amorphous In-Ga-Zn-O (In:Ga:Zn = 2:1:2), O atom (neighbours Ga at 1.85 Å (which has 4 O), Zn at 1.91 Å (4 O), Zn at 2.05 Å (5 O), Zn at 2.08 Å (5 O)), quenched structure 3, no defects by LAK ΔSCF on r2SCAN geometries (remark: not checked against measurements; a learned potential made the glass) => O 1s core-level binding energy shift relative to the O average in the defect-free film 0.25 eV
TiN(111)/orthorhombic Hf₀.₅Zr₀.₅O₂/TiN(111) stack with 5.6 additional O atoms per nm², O atom (bonded to 3 Ti at 2.03 to 2.64 Å and 2 Hf at 2.14 to 2.27 Å; 2.3 Å from the defect's centre; 1.5 Å into the orthorhombic Hf0.5Zr0.5O2 from the electrode's outer plane that the polarization points towards) at F on O's site (2.0 Å into the orthorhombic Hf0.5Zr0.5O2 from the electrode's outer plane that the polarization points towards) in a stack by r2SCAN ΔSCF (remark: atoms' shifts narrowly missed their lab check; one small model of the interface; the oxide has a head-to-head domain wall; the shift's zero is unsure by a few tenths of an eV) => core-level O 1s binding-energy shift (relative to the mean line 3 to 5.5 Å from the metal in the orthorhombic Hf0.5Zr0.5O2 without the defect) -0.48 eV
amorphous InGaZnO₄ with a low mass density of 5.24 g cm⁻³, O atom (of a hydroxyl; neighbours Zn at 1.95 Å (which has 4 O), In at 2.19 Å (6 O); H at 0.963 Å; 0.96 Å from the defect) at interstitial H (charge -1; as a hydroxyl; nearest metals Zn at 2.5 Å, Ga at 2.7 Å, In at 2.9 Å, Ga at 3.3 Å and Ga at 3.6 Å) by r2SCAN ΔSCF (remark: a learned potential made the glass; metals trap two of the electrons, and in HSE06 such forms are almost never as stable as charge +1; includes a lasting rearrangement of the glass; without the cell's charged background, about 0.2 eV higher per unit of positive charge) => O 1s core-level binding energy shift relative to the O average in the defect-free film 0.90 eV
bare Mo(110) slab, O atom (bonded to 3 Mo of the surface) of the adsorbed product of the step OMe* → O* + CH3* (earlier: OMe is adsorbed alone), areal coverage of 0.89 per square nanometer by RPBE ΔSCF on r2SCAN+rVV10 geometries (remark: not checked against measurements; the product may have lower forms) => core-level O 1s binding-energy shift (relative to O bonded to H and C in gaseous MeOH, after adding the adsorbate-free surface's work function) -4.30 eV
amorphous In-Ga-Zn-O (In:Ga:Zn = 3:1:1), O atom (of a hydroxyl; neighbours In at 2.14 Å (which has 4 O), In at 2.25 Å (6 O), In at 2.40 Å (6 O); H at 0.990 Å; 0.99 Å from the defect) at interstitial H (charge +1; as a hydroxyl; nearest metals In at 2.6 Å, In at 2.7 Å, In at 2.8 Å, Ga at 2.8 Å and In at 3.0 Å) by HSE06 ΔSCF on r2SCAN geometries (remark: a learned potential made the glass; without the cell's charged background, about 0.2 eV higher per unit of positive charge) => O 1s core-level binding energy shift relative to the O average in the defect-free film 1.75 eV
Ir(111), with a quarter layer of O in fcc hollows (2×2), O atom (bonded to 2 O) of intact adsorbed O3, coverage 0.98 per nm² by PBEsol ΔSCF on r2SCAN+rVV10 geometries (remark: not checked against measurements; at best metastable, as a reacted form is lower) => core-level O 1s binding-energy shift (relative to O bonded to 2 O in gaseous O3, after adding the adsorbate-free surface's work function) -8.71 eV
amorphous In-Ga-Zn-O (In:Ga:Zn = 1:3:6), O atom (of those within 4 Å) whose 1s level changes most at an O vacancy holding two H (charge 0) by HSE06 ΔSCF on r2SCAN geometries (remark: not checked against measurements; a learned potential made the glass; some sites include a lasting rearrangement of the glass) => site-averaged O 1s CLS (4 sites, site BE minus mean O BE in the defect-free film) 0.07 eV, O 1s core-level binding energy shift relative to the O average in the defect-free film (minimum over 4 sites) -0.62 eV, highest O 1s core-level shift among 4 sites, relative to the mean O 1s binding energy of the defect-free film 0.67 eV, O 1s ΔBE spread (1σ over 4 sites) 0.55 eV
dimerized (100) surface of Si₀.₅Ge₀.₅ with (2×1) periodicity and one hydrogen atom adsorbed on each dimer atom, O atom (bonded to 2 O) of intact adsorbed O3, areal coverage of 0.82 per square nanometer by HSE06 ΔSCF on r2SCAN+rVV10 geometries (remark: not checked against measurements; one random arrangement of the alloy; at best metastable, as a reacted form is lower; a bond of the surface opens; less sure, as electrons probably drifted into a level that the hole pulls down) => core-level O 1s binding-energy shift (relative to O bonded to 2 O in gaseous O3) -8.91 eV
α-alumina, Nᵢ center, charge +3, atom: O with 1 N at 1.43 Å and 2 Al at 1.94 to 1.97 Å, 1.4 Å from the defect by HSE06 ΔSCF on r2SCAN geometries (remark: such values missed their lab check; metastable, as the same atoms form a lower defect) => O 1s core-level shift relative to the perfect crystal 4.14 eV
amorphous Al₂O₃/amorphous SiO₂ heterostructure, O atom (bonded to 1 H at 0.98 Å and 2 Al at 1.76 to 1.92 Å; bonded to the added H; 5.6 Å into the amorphous Al2O3 from the interface) at interstitial H (charge +1; 5.1 Å into the amorphous Al2O3 from the interface) in a stack by PBEsol ΔSCF on HSE06 geometries (remark: atoms' shifts narrowly missed their lab check; one small model of the interface; includes a wider rearrangement of the stack) => O 1s binding energy shift relative to the average inside the defect-free amorphous Al₂O₃ 1.29 eV, initial-state contribution to the O 1s core-level shift relative to the mean line position inside defect-free amorphous Al₂O₃ 1.07 eV, final-state shift ΔE_FS(O 1s) vs. the mean line inside a-Al₂O₃ without the defect 0.22 eV
atomistic model 3 of SiO₂ on the basal planes of 4H-SiC, O atom (bonded to 2 Si at 1.61 to 1.63 Å with an angle of 142°; 5.7 Å into the amorphous SiO2 from the interface at the Si face (0001) of 4H-SiC) in a stack by PBEsol ΔSCF on HSE06 geometries (remark: atoms' shifts narrowly missed their lab check; one small model of the interface) => O 1s chemical shift from the average binding energy in the bulk-like region of the amorphous SiO₂ 0.00 eV, O 1s binding-energy shift in the initial-state approximation, referenced to the mean line inside the amorphous SiO₂ layer 0.01 eV, final-state contribution to the O 1s core-level shift relative to the mean line inside the amorphous SiO₂ -0.01 eV
α-quartz silica, Al_Si-S_O pair, charge -1, atom: O with 1 Si at 1.58 Å and 1 Al at 1.73 Å, 1.7 Å from the defect by PBEsol ΔSCF on r2SCAN geometries (remark: such values missed their lab check) => O 1s core-level shift relative to the perfect crystal -2.22 eV
monoclinic HfO2 (P21/c), Al on Hf's site next to Sn on Hf's site, charge -1, atom: O with 1 Al at 1.92 Å, 1 Sn at 2.07 Å and 1 Hf at 2.14 Å, 1.9 Å from the defect by HSE06 ΔSCF on r2SCAN geometries (remark: such values missed their lab check) => O 1s core-level shift relative to the same site in the perfect crystal -0.33 eV, O 1s XPS chemical shift vs. the mean of all oxygen sites in the defect-free crystal -0.59 eV
H-terminated Si(110) (one H per top-layer Si atom), O atom (in Cl2HMoO2; bonded to Mo) of reacted MoO2Cl2 (turned into Cl2HMoO2 (with H from the slab, on Si)), areal coverage of 0.80 per square nanometer by PBEsol ΔSCF on r2SCAN+rVV10 geometries (remark: not checked against measurements; other products may be lower; less sure, as electrons probably drifted into a level that the hole pulls down) => ΔBE(O 1s) vs. O bonded to Mo in MoO₂Cl₂(g) -2.55 eV
bare TiN(100) surface, O atom (bonded to N, and to Ti of the surface) of intact adsorbed NO, areal coverage of 0.86 per square nanometer by PBEsol ΔSCF on r2SCAN+rVV10 geometries (remark: not checked against measurements) => ΔE_B(O 1s) relative to O bound to 2 H in H₂O(g), with the adsorbate-free work function φ added to the Fermi-referenced E_B -5.54 eV
amorphous In-Ga-Zn-O (In:Ga:Zn = 10:1:1), O atom (neighbours Zn at 2.02 Å (which has 4 O), In at 2.15 Å (5 O), In at 2.17 Å (5 O), In at 2.22 Å (6 O); H at 2.26 Å; 2.26 Å from the defect) at interstitial H (charge -1; as H on metal; nearest metals In at 1.7 Å, In at 2.2 Å, Zn at 2.3 Å, Zn at 3.4 Å and In at 3.5 Å) by r2SCAN ΔSCF (remark: not checked against measurements; a learned potential made the glass; usually not the lowest form at this charge; includes a lasting rearrangement of the glass; without the cell's charged background, about 0.2 eV higher per unit of positive charge) => O 1s core-level binding energy shift relative to the O average in the defect-free film 0.49 eV